First-principles data

## TaN [P-62m]
DFT (r2SCAN) results
density ρ: 14.25 g/cm3
cohesion energy: 7.73 eV/atom
density of states at the Fermi level: 0.082 per eV per atom
experiment: density 13800 kg/m³ (ε, hexagonal), cohesive energy 7.8 eV per atom (hexagonal, atomization enthalpy at 298 K, thermochemical cycle)

## Ni2PdBr6 [C2/m]
r²SCAN+rVV10 results
density ρ: 5.40 g/cm3
energy relative to the most stable decomposition products: 24 meV/atom
cohesion energy: 3.15 eV/atom